Ta2W5 [I4/mmm] | r2SCAN | electronic density of states near the Fermi level (within about 0.2 eV) 0.379 states/eV per atom
Ga$_{2}$AgAsSe$_{2}$ [#119] | GW (G0W0@HSE06) | calculated lowest direct band-gap energy E$_{dir}$ 1.154 eV